## C13H22O3 in P2_1
r2SCAN+rVV10 shifted to the HSE06 gap results
refractive index extrapolated to infinite wavelength: 1.62
high-frequency relative permittivity: 2.63
n at 589 nm: 1.63
long-wavelength Δn: 0.048
double refraction for 589 nm light: 0.051
Abbe number (νd): 70

## Br1 F3 Rb1 Sb1 in P-1
r2SCAN shifted to the HSE06 gap results
refractive index extrapolated to infinite wavelength: 1.75
high-frequency relative permittivity: 3.08
n at 589 nm: 1.80
long-wavelength Δn: 0.161
double refraction for 589 nm light: 0.189
Abbe number (νd): 24